First-principles data

monoclinic ordered In₁.₅Al₀.₅BN₃ in Cm by PET-MAD-S 1.6 (machine-learned potential) -> lowest optical phonon at the zone centre (negative if imaginary) -354.6 cm⁻¹
WMoS2Se2 in P-6m2 by PET-OMAD-S+D3(BJ) (machine-learned potential) -> lowest optical phonon at the zone centre (negative if imaginary) 33.61 cm⁻¹
NaAg2AsS4 in I-42m by SevenNet-l3i5 (machine-learned potential) -> lowest optical phonon at the zone centre (negative if imaginary) 31.82 cm⁻¹
cubic GaN, +2.4% biaxial strain parallel to (001), zero out-of-plane strain by DFT (PBEsol) -> lowest optical phonon at the zone centre (negative if imaginary) 493.5 cm⁻¹, mean electronic relative permittivity 6.307; vs measured: unstrained GaN (zinc blende, F-43m): electronic permittivity 5.35 (single crystal, 300 K)
tetragonal Sr₂ZrSi₂O₈ in P4bm by SevenNet-l3i5 (machine-learned potential) -> lowest optical phonon at the zone centre (negative if imaginary) -49.10 cm⁻¹
tetragonal SrFeO₂ in P4/mmm by PET-OMat-S (machine-learned potential) -> lowest optical phonon at the zone centre (negative if imaginary) -209.5 cm⁻¹
tetragonal LaNbO₄ in I4₁/a, +1.5% biaxial strain parallel to (001), zero out-of-plane strain by PET-MAD-S 1.6+D3(BJ) (machine-learned potential) -> lowest optical phonon at the zone centre (negative if imaginary) 87.88 cm⁻¹
rhombohedral AlGa₃P₃N in R3m by DFT (PBEsol) -> lowest optical phonon at the zone centre (negative if imaginary) 106.6 cm⁻¹
tetragonal ScBiO₂Se in I4mm by DFT (PBE) -> lowest optical phonon at the zone centre (negative if imaginary) 23.73 cm⁻¹, mean electronic relative permittivity 10.57, long-wavelength refractive index (mean over directions) 3.252
Cu2Tl2SSe3 in C2 by PET-OMat-S (machine-learned potential) -> lowest optical phonon at the zone centre (negative if imaginary) 45.74 cm⁻¹
wurtzite GaAs in P63mc, -2.25% uniaxial strain along [11-20] by GFN1-xTB (tight binding) -> lowest optical phonon at the zone centre (negative if imaginary) 45.89 cm⁻¹
cubic TiMoIr₄ in F4̄3m by PET-OMat-S (machine-learned potential) -> lowest optical phonon at the zone centre (negative if imaginary) -106.7 cm⁻¹
monoclinic ordered WVGe₁.₅Si₂.₅ in Pm by PET-MAD-S 1.6 (machine-learned potential) -> lowest optical phonon at the zone centre (negative if imaginary) 130.1 cm⁻¹
orthorhombic MnCu₇Sb₄ in Amm2 by PET-OMat-S (machine-learned potential) -> lowest optical phonon at the zone centre (negative if imaginary) 57.40 cm⁻¹
tetragonal MoCo in P4/mmm by r2SCAN meta-GGA -> lowest optical phonon at the zone centre (negative if imaginary) 178.8 cm⁻¹
cubic Ti₂NbPt in Fm3̄m by PET-OMat-S (machine-learned potential) -> lowest optical phonon at the zone centre (negative if imaginary) 163.1 cm⁻¹
B2 MgAg in Pm3̄m, biaxially strained by -0.75% in the (111) plane by SevenNet-0 (machine-learned potential) -> lowest optical phonon at the zone centre (negative if imaginary) 168.9 cm⁻¹
orthorhombic BaPbSn₂O₆ in Amm2, +1% biaxial strain parallel to (001), zero out-of-plane strain by r2SCAN meta-GGA -> lowest optical phonon at the zone centre (negative if imaginary) -32.56 cm⁻¹
monoclinic WZr₂TiSi₄ in Pm by SevenNet-0 (machine-learned potential) -> lowest optical phonon at the zone centre (negative if imaginary) 86.45 cm⁻¹
cubic FePtNi₂ in Fm3̄m by EAM (force field) -> lowest optical phonon at the zone centre (negative if imaginary) 189.4 cm⁻¹
zinc-blende GaSb in F-43m, +3% biaxial strain in the (001) plane, other dimensions held by SevenNet-0 (machine-learned potential) -> lowest optical phonon at the zone centre (negative if imaginary) 164.6 cm⁻¹
cubic ordered Si₀.₆₂₅Ge₀.₃₇₅ in P4̄3m by DFT-LDA -> lowest optical phonon at the zone centre (negative if imaginary) 95.02 cm⁻¹
Mo7Rh in Amm2 by MACE-MPA-0 (machine-learned potential) -> lowest optical phonon at the zone centre (negative if imaginary) -95.79 cm⁻¹
hexagonal LiPd in P6̄m2 by r2SCAN meta-GGA -> lowest optical phonon at the zone centre (negative if imaginary) 198.0 cm⁻¹
In5AlSb4As2 in Cm by r2SCAN+D3(BJ)-ATM -> lowest optical phonon at the zone centre (negative if imaginary) 36.52 cm⁻¹
Si2CGe in P3m1, -3.6% uniaxial strain along [0001] by GFN1-xTB (tight binding) -> lowest optical phonon at the zone centre (negative if imaginary) 88.17 cm⁻¹
trigonal PbGe₁₅ in P3m1 by PET-OMat-S (machine-learned potential) -> lowest optical phonon at the zone centre (negative if imaginary) 23.73 cm⁻¹
L12 Pt₃Ag, +1.5% biaxial strain parallel to (110), zero out-of-plane strain by PET-OMat-S (machine-learned potential) -> lowest optical phonon at the zone centre (negative if imaginary) 101.3 cm⁻¹
ordered Sn₀.₅Ge₀.₅O₂, atomically thin sheet, uniaxially strained by +0.8% along a shortest lattice vector by rigid-ion Morse (force field) -> lowest optical phonon at the zone centre (negative if imaginary) 123.2 cm⁻¹
orthorhombic ordered Ba₀.₅Sr₀.₅ZrO₃ in Amm2 by DFT (PBEsol) -> lowest optical phonon at the zone centre (negative if imaginary) -29.96 cm⁻¹
hexagonal ordered GaTe₀.₅Se₀.₅ in P6̄m2, at 8 gigapascals by MACE-MPA-0+D3(BJ) (machine-learned potential) -> lowest optical phonon at the zone centre (negative if imaginary) 17.57 cm⁻¹
rhombohedral Bi₂S₃ in R3̄m by PBE+D3(BJ) -> lowest optical phonon at the zone centre (negative if imaginary) 43.21 cm⁻¹